Within r2SCAN, HfThSi2O8 (I-4m2) is found to have a v_L (polycrystal) of 6.738 km s⁻¹, a polycrystalline shear wave velocity of 3.443 km s⁻¹ and a Debye characteristic temperature from elastic data of 500.7 K.